Computed values

PET-OMat-S (machine-learned potential) gives cubic OsRhAl₂ intermetallic (space group Fm3̄m) a B_0 of 213 GPa.
PBE+D3(BJ) gives trigonal HfSSe (space group P3m1) a B_0 of 38 GPa.